DFT results

Within r2SCAN+rVV10, BaNaSeF (P4/nmm) is found to have a field gradient Vzz (Na) of -0.61 ×10²¹ V/m², a field gradient's asymmetry (Na) of 0.00, a quadrupole coupling size (Na) of 1.54 MHz, a highest NQR line (Na) of 0.768 MHz, a field gradient Vzz (Ba) of 6.97 ×10²¹ V/m² and a field gradient's asymmetry (Ba) of 0.00.
Within r²SCAN, WVHf (Imma) is found to have a quadrupole coupling size (V) of 2.15 MHz, a highest NQR line (V) of 0.461 MHz, a field gradient Vzz (W) of 9.41 ×10²¹ V/m² and a field gradient's asymmetry (W) of 0.21.
Ba2Zn4AlSn3 (P-4m2) was studied in r²SCAN, where its states at Fermi level with spin-orbit coupling equals 0.26 per eV per atom.
AuNi4Lu (F-43m) was studied in r2SCAN + spin-orbit coupling, where its spin magnetisation equals 0.19 T.
Within r²SCAN, Mo3V4Ti (P4/mmm) is found to have an energy of formation of -0.07 eV per atom.
CuPd9Fe2 (P4/mmm) was studied in r²SCAN, where its states at the Fermi level equals 0.77 per eV per atom.
SnY4Te2S (Imma) was studied in r2SCAN+rVV10, where its states at Fermi level with spin-orbit coupling equals 0.38 per eV per atom.
Within r²SCAN, Ca5P3H (P63/mcm) is found to have a field gradient Vzz (P) of 1.67 ×10²¹ V/m², a field gradient's asymmetry (P) of 0.94, a field gradient Vzz (H) of 0.06 ×10²¹ V/m², a field gradient's asymmetry (H) of 0.00, a quadrupole coupling size (H) of 0.0041 MHz and a highest NQR line (H) of 0.0031 MHz.